{"formula": "aqueous [Zn(C10H12N2O8)]²⁻", "case": "distorted octahedral, singlet, ligand bound by 2 amine N and 4 carboxyl O; ligand, in any protonation state: ethylenediaminetetraacetate", "xc": "B3LYP-D4/C-PCM with no outer waters", "highest harmonic wavenumber [cm-1]": 3121}
{"formula": "aqueous [VO2(C3H2O4)(H2O)]⁻", "case": "distorted trigonal bipyramidal, singlet, ligand bound by 2 carboxyl O; ligand, in any protonation state: malonate", "xc": "B3LYP-D4/C-PCM with no outer waters", "highest harmonic wavenumber [cm-1]": 3808}
{"formula": "water-solvated [CoF₃(H₂O)₃] complex", "case": "geometry: octahedral, multiplicity: 1", "xc": "B3LYP-D4/C-PCM with no outer waters", "highest harmonic wavenumber [cm-1]": 3787}
{"formula": "water-solvated [WO(C₆H₆O₇)(OH)₂] complex", "case": "distorted octahedral, singlet, ligand bound by 1 alcohol O and 2 carboxyl O, protonated at carboxyl O ×2; ligand, in any protonation state: citrate", "xc": "B3LYP-D4/C-PCM with no outer waters", "highest harmonic wavenumber [cm-1]": 3768}
{"formula": "water-solvated [BiF₂(OH)(H₂O)₂] complex", "case": "singlet complex with a distorted square-pyramidal structure", "xc": "B3LYP-D4/C-PCM with no outer waters", "highest harmonic wavenumber [cm-1]": 3828}
{"formula": "aqueous [FeF(H2O)5]²⁺", "case": "octahedral, sextet", "xc": "B3LYP-D4/C-PCM with no outer waters", "highest harmonic wavenumber [cm-1]": 3798}
{"formula": "[MoF(OH)₃(H₂O)₂]- (solvent: water)", "case": "octahedral coordination, spin quartet", "xc": "B3LYP-D4/C-PCM with no outer waters", "highest harmonic wavenumber [cm-1]": 3816}
{"formula": "[Zn(C₂O₄)₂(H₂O)]2- in aqueous media", "case": "trigonal bipyramidal, singlet, ligand bound by 4 carboxyl O; ligand, in any protonation state: oxalate", "xc": "B3LYP-D4/C-PCM with no outer waters", "highest harmonic wavenumber [cm-1]": 3822}
{"formula": "[Zn(NH₃)₆]²⁺ complex in water", "case": "geometry: octahedral, multiplicity: 1", "xc": "B3LYP-D4/C-PCM with no outer waters", "highest harmonic wavenumber [cm-1]": 3575}
{"formula": "water-solvated [Cu(C₇H₄O₃)(H₂O)₄] complex", "case": "octahedral, doublet, ligand bound by 1 carboxyl O and 1 phenolic O; ligand, in any protonation state: salicylate", "xc": "B3LYP-D4/C-PCM with no outer waters", "highest harmonic wavenumber [cm-1]": 3845}
{"formula": "[Mo(OH)₅(H₂O)]- (solvent: water)", "case": "distorted octahedral, triplet", "xc": "B3LYP-D4/C-PCM with no outer waters", "highest harmonic wavenumber [cm-1]": 3826}
{"formula": "aqueous [Co(C7H6N2)(H2O)5]²⁺", "case": "octahedral, quartet, ligand bound by 1 ring N, protonated at ring N; ligand, in any protonation state: benzimidazole", "xc": "B3LYP-D4/C-PCM with no outer waters", "highest harmonic wavenumber [cm-1]": 3831}
{"formula": "[Zn(C₆H₄N₃)(H₂O)₅]⁺ in aqueous solution", "case": "octahedral, singlet, ligand bound by 1 ring N; ligand, in any protonation state: benzotriazole", "xc": "B3LYP-D4/C-PCM with no outer waters", "highest harmonic wavenumber [cm-1]": 3825}
{"formula": "water-solvated [TiF₂(OH)₂(H₂O)₂] complex", "case": "six-coordinate, distorted octahedral, singlet spin state", "xc": "B3LYP-D4/C-PCM with no outer waters", "highest harmonic wavenumber [cm-1]": 3831}
{"formula": "[Al(CH₃O₃S)(H₂O)₅]²⁺ complex in water", "case": "octahedral, singlet, ligand bound by 1 sulfuryl O; ligand, in any protonation state: methanesulfonate", "xc": "B3LYP-D4/C-PCM with no outer waters", "highest harmonic wavenumber [cm-1]": 3803}
{"formula": "aqueous [Ir(NH₃)₆]4+ complex", "case": "doublet state, octahedral geometry", "xc": "B3LYP-D4/C-PCM with no outer waters", "highest harmonic wavenumber [cm-1]": 3510}
{"formula": "[Cu(C₃H₂O₄)₂(H₂O)]2- in aqueous media", "case": "square pyramidal, doublet, ligand bound by 4 carboxyl O; ligand, in any protonation state: malonate", "xc": "B3LYP-D4/C-PCM with no outer waters", "highest harmonic wavenumber [cm-1]": 3843}
{"formula": "[Ga(C₂H₂O₂S)(H₂O)₄]⁺ in aqueous solution", "case": "octahedral, singlet, ligand bound by 1 carboxyl O and 1 thiol S; ligand, in any protonation state: thioglycolate", "xc": "B3LYP-D4/C-PCM with no outer waters", "highest harmonic wavenumber [cm-1]": 3801}
{"formula": "aqueous [Sn(NH3)(H2O)5]²⁺", "case": "distorted pentagonal pyramidal, singlet", "xc": "B3LYP-D4/C-PCM with no outer waters", "highest harmonic wavenumber [cm-1]": 3830}
{"formula": "[MnF₄]2- in aqueous media", "case": "tetrahedral, sextet", "xc": "B3LYP-D4/C-PCM with no outer waters", "highest harmonic wavenumber [cm-1]": 404}
{"formula": "[Sr(NH₃)(OH)(H₂O)₅]⁺ in aqueous solution", "case": "pentagonal bipyramidal, S = 0", "xc": "B3LYP-D4/C-PCM with no outer waters", "highest harmonic wavenumber [cm-1]": 3852}
{"formula": "[Cu(OH)₄]2- in aqueous media", "case": "square planar, doublet", "xc": "B3LYP-D4/C-PCM with no outer waters", "highest harmonic wavenumber [cm-1]": 3810}
{"formula": "water-solvated [WF₅(OH)] complex", "case": "geometry: octahedral, multiplicity: 1", "xc": "B3LYP-D4/C-PCM with no outer waters", "highest harmonic wavenumber [cm-1]": 3740}
{"formula": "[TiO(C₆H₄O₂)(OH)₂]2- in aqueous media", "case": "distorted square pyramidal, singlet, ligand bound by 2 phenolic O; ligand, in any protonation state: catecholate", "xc": "B3LYP-D4/C-PCM with no outer waters", "highest harmonic wavenumber [cm-1]": 3819}
{"formula": "[NiF₃(H₂O)₃]- (solvent: water)", "case": "octahedral structure, 2S + 1 = 3", "xc": "B3LYP-D4/C-PCM with no outer waters", "highest harmonic wavenumber [cm-1]": 3809}
{"formula": "[BOF(OH)₂]2- in aqueous media", "case": "singlet, tetrahedral structure", "xc": "B3LYP-D4/C-PCM with no outer waters", "highest harmonic wavenumber [cm-1]": 3836}
{"formula": "water-solvated [Au(C₂H₄NO₂)(H₂O)] complex", "case": "linear, singlet, ligand bound by 1 amine N; ligand, in any protonation state: glycinate", "xc": "B3LYP-D4/C-PCM with no outer waters", "highest harmonic wavenumber [cm-1]": 3779}
{"formula": "[VO(H₂O₂)(O₂)(H₂O)₃]⁺ in aqueous solution", "case": "distorted pentagonal bipyramidal, singlet, ligand bound by 2 O and 1 OH, protonated at O and coordinated O; ligand, in any protonation state: peroxide", "xc": "B3LYP-D4/C-PCM with no outer waters", "highest harmonic wavenumber [cm-1]": 3827}
{"formula": "[Fe(NH₂OH)₂(H₂O)₄]3+ (solvent: water)", "case": "octahedral, sextet, ligand bound by 2 O on N, protonated at amine N ×2; ligand, in any protonation state: hydroxylamine", "xc": "B3LYP-D4/C-PCM with no outer waters", "highest harmonic wavenumber [cm-1]": 3808}
{"formula": "[Co(C₂H₈N₂)(OH)(H₂O)₂]⁺ in aqueous solution", "case": "trigonal bipyramidal, quartet, ligand bound by 2 amine N; ligand, in any protonation state: ethylenediamine", "xc": "B3LYP-D4/C-PCM with no outer waters", "highest harmonic wavenumber [cm-1]": 3838}
{"formula": "aqueous [Pd(SO4)(H2O)3]", "case": "square planar, singlet, ligand bound by 1 sulfuryl O; ligand, in any protonation state: sulfate", "xc": "B3LYP-D4/C-PCM with no outer waters", "highest harmonic wavenumber [cm-1]": 3775}
{"formula": "water-solvated [SbCl₂(OH)(H₂O)] complex", "case": "seesaw geometry, singlet state", "xc": "B3LYP-D4/C-PCM with no outer waters", "highest harmonic wavenumber [cm-1]": 3814}